## a-InGaZnO4 (cooling rate 270 K/ps), Ga atom (bonded to 4 O; 2.34 Å from the defect) at interstitial H (charge +1; as a hydroxyl; nearest metals Ga at 2.3 Å, In at 2.5 Å, Ga at 2.5 Å, Zn at 2.6 Å and Ga at 2.7 Å)
r²SCAN results
remark: such values missed their lab check; a learned potential made the glass
C_Q (e²qQ/h) of ⁷¹Ga: 15.9 MHz
EFG asymmetry parameter η: 0.17